Calculated properties

PBE gives a (0 0 1)-oriented surface of C54-TiSi2 (d_slab = 10.6 Å) a work function of 3.74 eV. Measurements on TiSi2 (Fddd) find a work function of 3.95 eV. LDA gives the (100) surface of TiAl2 (Cmmm) (5.9 Å film) a work function of 4.29 eV. PBEsol gives a (001) film of NiP2 (about 14 Å thick, with S for the outermost P) a work function of 5.11 eV. PBE+D3(BJ) gives a freestanding sheet of NiSe (P4/nmm, #129) (1-layer) (remark: doubtful) a work function of 4.55 eV. r2SCAN gives a (11-20)-oriented surface of Cu2Ag (P-3m1, #164) (d_slab = 5.4 Å) a work function of 4.26 eV. r2SCAN gives a (11-20)-oriented surface of Be (P63/mmc, #194) (d_slab = 3.4 Å) a work function of 4.54 eV. Measurements on Be (P63/mmc) find a work function of 5.1 eV (polycrystal, preferred literature value). LDA gives the (100) surface of IrPtSi2 (Pmn21) (7.1 Å film) a work function of 5.15 eV. r2SCAN gives a (1 0 0)-oriented surface of FeTiB2 (Pmn21, #31) (d_slab = 9.1 Å) (remark: not the ground state; doubtful) a work function of 4.15 eV. PBE predicts that a (0 0 1)-oriented surface of NiPdSi2 (P21/m, #11) (d_slab = 17.5 Å) has a work function of 4.58 eV. PBEsol gives a (1 1 0)-oriented surface of TiHfGe2Si2 (F222, #22) (d_slab = 6.5 Å) a work function of 4.65 eV. r2SCAN gives a sheet of V2Cl3Br3 (remark: doubtful: the cells may differ in a second way, such as a distortion that only some of them made, so their differences needn't come from the stated change) a work function of 6.24 eV. PBE gives a (10-10)-oriented surface of InTi2N3 (P-3m1, #164) (d_slab = 10.6 Å) a work function of 3.65 eV. r2SCAN predicts that the (100) surface of WTaO4 (P-421m) (5.0 Å film) has a work function of 5.16 eV. PBE predicts that the (001) surface of TiPt8 (I4/mmm) (7.9 Å film) has a work function of 5.23 eV. LDA gives the (110) surface of FePtNi2 (Pmmm) (8.4 Å film) a work function of 5.51 eV. PBEsol gives the (100) surface of PtPdSi2 (Pmn21) (7.1 Å film) a work function of 4.80 eV.